Computed values

According to HISS, tetragonal BaAgCuSb₂ (P4/nmm) has a D(E) averaged from about 0.2 eV below to about 0.2 eV above E_F of 0.304 states/eV per atom.

According to DFT (PBEsol), rhombohedral VTlF₂ (R3̄m) has a D(E) averaged from about 0.2 eV below to about 0.2 eV above E_F of 0.247 states/eV per atom, a degree of spin polarisation around E_F of 17.56 %, a C11 of 99.94 GPa, a C12 of 39.56 GPa, a C13 of 10.99 GPa and a C33 of 13.40 GPa.

At the r2SCAN+SOC level, the (010) surface plane of orthorhombic HfMoN₂ (Pnma) (6.0 Å thin film) shows a D(E) averaged from about 0.2 eV below to about 0.2 eV above E_F of 0.392 states/eV per atom.

According to r2SCAN meta-GGA, the (010) surface plane of monoclinic Ca₃Pt₄Ga₂ (C2/m) (6.4 Å thin film) (remark: doubtful) has a D(E) averaged from about 0.2 eV below to about 0.2 eV above E_F of 0.416 states/eV per atom.

At the LDA+SOC level, an isolated sheet of monoclinic RhNbSe₂Te₂ (Pm) (2-layer slab) shows a D(E) averaged from about 0.2 eV below to about 0.2 eV above E_F of 0.170 states/eV per atom.

According to DFT-LDA, the (100) surface plane of tetragonal CaFeCoC₂ (I4̄m2) (8.5 Å thin film) has a D(E) averaged from about 0.2 eV below to about 0.2 eV above E_F of 0.474 states/eV per atom.

At the DFT (PBEsol) level, the (110) surface plane of tetragonal Hf₄CuZn (P4/mmm) (6.7 Å thin film) shows a D(E) averaged from about 0.2 eV below to about 0.2 eV above E_F of 1.298 states/eV per atom.

According to MS-B86bl, trigonal TiMo₂ (P3̄m1) has a D(E) averaged from about 0.2 eV below to about 0.2 eV above E_F of 1.019 states/eV per atom and a mean Fermi speed of 4.016 10⁵ m/s.

At the HLE17 level, a (100) slab of Mg₆AuGa (thickness ≈ 7 Å, indexed as {110} in the underlying tetragonal cell) shows a D(E) averaged from about 0.2 eV below to about 0.2 eV above E_F of 0.390 states/eV per atom.

According to r2SCAN+SOC, the (110) surface of Ca3Mg4La (P4/mmm) (13.8 Å film) (remark: doubtful) has a D(E) averaged from about 0.2 eV below to about 0.2 eV above E_F of 1.006 states/eV per atom.

At the HSE06 hybrid DFT level, the (100) surface plane of tetragonal YTiGe (I4/mmm) (8.0 Å thin film) shows a D(E) averaged from about 0.2 eV below to about 0.2 eV above E_F of 0.331 states/eV per atom, a degree of spin polarisation around E_F of 57.60 % and a maximum local spin moment of 1.618 μB.

At the HSE06 hybrid DFT level, the (010) surface plane of monoclinic Na₆CdGe₂ (C2/m) (7.8 Å thin film) shows a D(E) averaged from about 0.2 eV below to about 0.2 eV above E_F of 0.349 states/eV per atom.

According to r2SCAN meta-GGA, the (100) surface plane of tetragonal MgLaY (I4mm) (9.4 Å thin film) has a D(E) averaged from about 0.2 eV below to about 0.2 eV above E_F of 1.054 states/eV per atom.

According to HSE06 hybrid DFT, trigonal Zr₃NbGa₂C₂ (P3m1) has a D(E) averaged from about 0.2 eV below to about 0.2 eV above E_F of 0.280 states/eV per atom.

At the DFT (PBEsol) level, the (010) surface of V2IrTe6 (C2/m) (5.9 Å film) shows a D(E) averaged from about 0.2 eV below to about 0.2 eV above E_F of 0.639 states/eV per atom and a maximum local spin moment of 0.000 μB.

According to optB86b-vdW, a (101̄0) slab of Mg₃La₃PdIn₂ (~13 Å thick, indexed on the ordered crystal's axes) has a D(E) averaged from about 0.2 eV below to about 0.2 eV above E_F of 1.151 states/eV per atom.